First-principles data

Within DFT (r2SCAN), ferroelectric LN (+1.2% uniaxial strain along [0001]) is found to have a mean transverse strain of -0.291 %.

Within r2SCAN+D3(BJ), ordered Hf0.2Ti0.8S0.8Se1.2 (space group P3m1) (-2.4% uniaxial strain along [1-100]) is found to have a mean transverse strain of 0.503 %.

CuNb2Sb3 (space group P-4m2) (-0.75% uniaxial strain along [001]) was studied in DFT (r2SCAN), where its mean transverse strain equals 0.216 %.

In4Ga3P3As4 (space group R3m) (+1.5% uniaxial strain along [0001]) was studied in DFT (r2SCAN), where its mean transverse strain equals -0.315 %.

BiTeF (space group P3m1) (+1.6% uniaxial strain along [11-20]) was studied in HSE06+D3, where its mean transverse strain equals -0.581 %.

Within DFT (r2SCAN), Y2FeZnC (space group P4/mmm) (+2.4% uniaxial strain along [110]) is found to have a mean transverse strain of -0.696 %.

Mg3BN3 (space group P4/mmm) (-2.4% uniaxial strain along [110]) was studied in DFT (r2SCAN), where its mean transverse strain equals 0.777 %.

2H-tin(IV) sulfide (-0.8% uniaxial strain along [11-20]) was studied in r2SCAN+D3(BJ), where its mean transverse strain equals 0.222 %.

In5AlAs6 (space group P3m1) (-2.25% uniaxial strain along [1-100]) was studied in DFT (r2SCAN), where its mean transverse strain equals 0.610 %.

Within DFT (r2SCAN), CaMn2P2 (space group P-3m1) (+1.5% uniaxial strain along [0001]) is found to have a mean transverse strain of -0.314 %.

Within DFT (r2SCAN), BaMgAl (space group I4/mmm) (+2% uniaxial strain along [110]) is found to have a mean transverse strain of -0.476 %.

2H-YCuO2 (space group P63/mmc) (-0.8% uniaxial strain along [0001]) was studied in DFT (r2SCAN), where its mean transverse strain equals 0.291 %.

stannite Cu2ZnSiTe4 (space group I-42m) (-1.5% uniaxial strain along [110]) was studied in DFT (r2SCAN), where its mean transverse strain equals 0.420 %.

Within DFT (r2SCAN), ordered AlAs0.8Sb0.2 (space group I-4m2) (+0.5% uniaxial strain along [001]) is found to have a mean transverse strain of -0.157 %.

Within DFT (r2SCAN), BeHgZn2S4 (space group R3m) (+0.75% uniaxial strain along [1-100]) is found to have a mean transverse strain of -0.220 %.

Within DFT (r2SCAN), SrAuIn2Ge (space group I4mm) (-0.5% uniaxial strain along [110]) is found to have a mean transverse strain of 0.135 %.

Within hybrid DFT (HSE06), ordered Mg0.4Zn0.6S0.6Te0.4 (space group R3m) (-1% uniaxial strain along [1-100]) is found to have a mean transverse strain of 0.304 %.

Within DFT-PBEsol, TbRu2B2 (space group I4/mmm) (-1.5% uniaxial strain along [110]) is found to have a mean transverse strain of 0.151 %.

Within DFT (r2SCAN), ordered Nb0.5Ta0.5SiC2 (space group P3m1) (-2.4% uniaxial strain along [11-20]) is found to have a mean transverse strain of 0.562 %.

ordered Sn0.125Si0.875 (space group P3m1) (-0.8% uniaxial strain along [1-100]) was studied in DFT (r2SCAN), where its mean transverse strain equals 0.187 %.

Within DFT (r2SCAN), ordered AlAs0.25Sb0.75 (space group P3m1) (+3% uniaxial strain along [0001]) is found to have a mean transverse strain of -0.526 %.

Sc2In2S (space group R-3m) (-0.5% uniaxial strain along [11-20]) was studied in DFT (r2SCAN), where its mean transverse strain equals 0.124 %.

YSi2 (space group P6/mmm) (+2.4% uniaxial strain along [1-100]) was studied in DFT (r2SCAN), where its mean transverse strain equals -1.417 %.

Within hybrid DFT (HSE06), ordered Mg0.4Cd0.6S0.6Te0.4 (space group R3m) (+0.8% uniaxial strain along [11-20]) is found to have a mean transverse strain of -0.263 %.

Bi2O2Se (bismuth oxyselenide) (space group I4/mmm) (+1% uniaxial strain along [001]) was studied in DFT-PBEsol, where its mean transverse strain equals -0.189 %.

Sc3RuAg2 (space group P4/mmm) (+2% uniaxial strain along [001]) was studied in DFT (r2SCAN), where its mean transverse strain equals -0.589 %.

YScGaN3 (space group P3m1) (+1% uniaxial strain along [1-100]) was studied in DFT (r2SCAN), where its mean transverse strain equals -0.317 %.

In4Al3As2Sb5 (space group R3m) (+3% uniaxial strain along [0001]) was studied in DFT (r2SCAN), where its mean transverse strain equals -0.629 %.

Within DFT (r2SCAN), TaP (space group I41md) (-3.6% uniaxial strain along [001]) is found to have a mean transverse strain of 0.938 %.

Within DFT (r2SCAN), MgScNO (space group P4/mmm) (-1.2% uniaxial strain along [001]) is found to have a mean transverse strain of 0.284 %.

Within DFT (r2SCAN), Ba3NiO4 (space group R-3c) (-2.4% uniaxial strain along [11-20]) is found to have a mean transverse strain of 0.818 %.

In3Al4P7 (space group R3m) (+1.2% uniaxial strain along [1-100]) was studied in DFT-PBEsol, where its mean transverse strain equals -0.322 %.